DFT results

[r2SCAN+rVV10] single Ir adatom at an A-type step on Ir(111) with Sb in every other edge site (remark: the adatom is metastable, as it's lower once it enters or rearranges the surface; the added element's arrangement is assumed): minimum Ir distance at the step's foot = 2.52 Å, adatom Bader charge at the step's foot = -0.19 e, magnitude of the Hirshfeld spin moment at the step's foot = 0.00 μB